DFT results

ωB97X-D3(BJ) predicts that an intermediate in the homogeneous gas-phase conversion of SiCl(CH₃)₃ and PH₃ into CH₃Si(CH₃)₂PH₂ and HCl via protolysis (singlet state, with the old H-P and the new Si-P as its only reacting bonds) has a Si–Cl separation for the bond that undergoes scission in the reaction of 3.14 Å, a Mayer bond order of the reaction's scissile Si–Cl bond of 0.11, a H–P separation for the bond that undergoes scission in the reaction of 1.39 Å, a Mayer bond order of the reaction's scissile H–P bond of 0.95, a r(Si–P) for the bond made in the reaction of 2.28 Å and a MBO(Si–P) for the bond formed during the reaction of 0.81. RPBE on r²SCAN+rVV10 geometries gives (001)-oriented polar orthorhombic Hf₀.₅Zr₀.₅O₂ (space group Pca2_1) between short-circuited (110)-oriented tungsten electrodes (8 cation layers thick, ordered cation sublattice, bcc W matched to the film's in-plane cell, single-domain model with abrupt interfaces, polarization taken relative to cubic fluorite, Ti-substituted first electrode plane at the top interface, polarization pointing toward that interface) (remark: not checked against measurements; a band edge is near the Fermi level in r2SCAN+rVV10, so carriers may spill into the film; electrons in the film probably pin an interface's barrier) a ΔSBH_n (top interface, relative to unmodified) of -1.58 eV. r²SCAN molecular dynamics predicts that one impact of a neutral 25 eV Kr atom on Si0.5Ge0.5(100)-(2×1), with one Cl on each dimer atom (incident along the normal, aimed at a point 0.1 Å from the highest Si atom, on a line that passes 0.64 Å from Cl 1.9 Å above the top and 0.10 Å from Si at the top, slab at 0 K, depths below the host's highest atom, negative above it) (remark: one trajectory, not a mean) has a projectile depth at 1.3 fs of -5.69 Å, a projectile depth at 9.8 fs of -5.04 Å, a projectile depth at 18.5 fs of -4.39 Å, a projectile depth at 27.5 fs of -3.75 Å, a projectile depth at 33.7 fs of -3.37 Å and a projectile depth at 40.4 fs of -3.07 Å. HSE06 on r²SCAN geometries predicts that S on As's site at the As core of the 90° Shockley partial in AlAs (space group F-43m) (Burgers vector 1/6⟨112⟩, line along ⟨110⟩, glide plane (111), core structure: glide set, with the double-period reconstruction, one defect per 16.1 Å of line) (remark: the same calculation in r2SCAN missed its lab check in Si; includes the potential of a charged line, which depends on the cell) has a segregation energy from the bulk (charge state +1) to the dislocation core (charge state -1), Fermi level at mid-gap, sign chosen so that positive means attraction of 0.83 eV and a binding energy to the dislocation in charge state +1 (positive = attractive) of 0.07 eV.